We ran DFT-PBEsol on AgLiSb2F12 [R-3m] (at 2.5 GPa) and found that its (V − V0)/V0 is -6.335 %.

We ran DFT-PBE on ZrTi3O8 [P-4m2] (at 12 GPa) and found that its (V − V0)/V0 is -6.173 %.